First-principles data

MgPt2Ni in Cmmm was studied in AM05, where its DOS within ~0.2 eV of E_F equals 0.992 states/eV per atom, its Fermi-surface average of v_F equals 3.567 10⁵ m/s and its max. atomic spin moment m_s equals 0.000 Bohr magnetons.

Within LDA+SOC, AgHf₂Ir in P4/mmm is found to have a DOS within ~0.2 eV of E_F of 0.798 states/eV per atom and a Fermi-surface average of v_F of 3.757 10⁵ m/s.

CaCo₂GeP in I4mm was studied in OFR2, where its DOS within ~0.2 eV of E_F equals 0.664 states/eV per atom.

Within DFT-HSE06, GeIr₂Zn in Fm3̄m is found to have a DOS within ~0.2 eV of E_F of 0.184 states/eV per atom and a Fermi-surface average of v_F of 5.331 10⁵ m/s.

LiRu in P6̄m2 was studied in DFT-HSE06, where its DOS within ~0.2 eV of E_F equals 0.641 states/eV per atom and its Fermi-surface average of v_F equals 6.853 10⁵ m/s.

CoFe₂Pt₅ in I4/mmm was studied in HSEsol, where its DOS within ~0.2 eV of E_F equals 0.268 states/eV per atom, its spin polarization near the Fermi level equals -3.60 % and its max. atomic spin moment m_s equals 3.701 Bohr magnetons.

GaLi₂ in Cmcm (-1% uniaxial strain parallel to [010]) was studied in DFT-r2SCAN, where its DOS within ~0.2 eV of E_F equals 0.212 states/eV per atom, its strain energy equals 0.250 meV per atom and its stress along the uniaxial loading direction (positive for tension) equals -0.557 GPa.

CNiV in P6̄2m was studied in DFT-r2SCAN, where its DOS within ~0.2 eV of E_F equals 0.547 states/eV per atom, its spin polarization near the Fermi level equals 33.71 % and its max. atomic spin moment m_s equals 0.438 Bohr magnetons.